Simulation summary

monoclinic Pt5As2 in C2/c, No. 15 was studied in DFT-r2SCAN, where its CIE 1976 lightness equals 79, its color coordinate a* equals -1, its b* equals 3 and its C* value in CIELAB color space equals 3.

hexagonal Sc3Ru3SiAs2 in P-62m, No. 189 was studied in DFT-r2SCAN, where its magnitude of the Ru quadrupole coupling constant equals 21.9 MHz, its highest Ru NQR frequency equals 6.44 MHz, its principal EFG component V_zz at the Si site equals -1.55 ×10²¹ V/m², its asymmetry parameter of the electric field gradient at Si equals 0.00, its principal EFG component V_zz at the As site equals -9.30 ×10²¹ V/m² and its asymmetry parameter of the electric field gradient at As equals 0.00.